DFT results

1. SrMgVO5 (space group P212121): r2SCAN+U (remark: the magnetic order is undecided) total magnetic moment per atom 0.12 μB per atom
2. triclinic SrAg₁₅CuCd₇Ge₈Se₃₂ (space group #1): HSEsol total magnetic moment per atom 0.00 μB per atom
3. monoclinic Li₃Zn₄GaAl₂Si₁₀S₁₀ (space group #12): r2SCAN+rVV10 total magnetic moment per atom 0.00 μB per atom
4. tetragonal NaAlTe₂ (space group #122): r2SCAN+rVV10 total magnetic moment per atom 0.00 μB per atom
5. BaCu2O4 (space group C2/m): DFT-r2SCAN total magnetic moment per atom 0.00 μB per atom
6. tetragonal Rb₂MnSnSe₂S₂ (space group #113): r2SCAN+rVV10 total magnetic moment per atom 0.00 μB per atom
7. tetragonal ordered Cd₀.₅Zn₀.₅Ga₂Se₂S₂ (space group #111): DFT-r2SCAN total magnetic moment per atom 0.00 μB per atom
8. orthorhombic ordered Cu₂Te₂.₅Se₀.₅ (space group #59): r2SCAN+rVV10 total magnetic moment per atom 0.00 μB per atom
9. tetragonal Rb₂WO₄ (space group #139): DFT-r2SCAN total magnetic moment per atom 0.00 μB per atom
10. monoclinic BeAl₂SiO₆ (space group #14): r2SCAN+rVV10 total magnetic moment per atom 0.00 μB per atom
11. trigonal NaZr₂S₃ (space group #164): DFT-r2SCAN total magnetic moment per atom 0.00 μB per atom
12. KBa2O(AsO4) (space group I4/mcm): DFT-HSE06 total magnetic moment per atom 0.00 μB per atom
13. orthorhombic CoP (space group #61): DFT-r2SCAN total magnetic moment per atom 0.00 μB per atom
14. rhombohedral K₃Mo₄O₁₂ (space group #148): DFT-HSE06 total magnetic moment per atom 0.16 μB per atom
15. orthorhombic HfTi₁₂Ge₁₁O₄₈ (space group #65): DFT-r2SCAN total magnetic moment per atom 0.00 μB per atom
16. cubic Zr₃Co₄Al₈ (space group #225): DFT-r2SCAN (remark: the magnetic order is undecided) total magnetic moment per atom 0.01 μB per atom
17. orthorhombic Nb₂Mo₄GaSb (space group #47): DFT-r2SCAN total magnetic moment per atom 0.00 μB per atom
18. tetragonal Cs₂AgUBr₆ (space group #87): r2SCAN+rVV10 (remark: the magnetic order is undecided) total magnetic moment per atom 0.30 μB per atom
19. hexagonal KNbO₂ (space group #194): DFT-r2SCAN total magnetic moment per atom 0.00 μB per atom
20. tetragonal Zn₁₅PbSn₈Si₈P₃₂ (space group #81): r2SCANh total magnetic moment per atom 0.00 μB per atom
21. C14 YRu₂: DFT-r2SCAN total magnetic moment per atom 0.00 μB per atom
22. hexagonal Nb₅Si₂N₈ (space group #187): DFT-r2SCAN (remark: the magnetic order is undecided) total magnetic moment per atom 0.05 μB per atom
23. YZr2N3 (space group P4/nmm): DFT-r2SCAN total magnetic moment per atom 0.00 μB per atom
24. CdInAsS (space group R3m): r2SCAN+rVV10 total magnetic moment per atom 0.00 μB per atom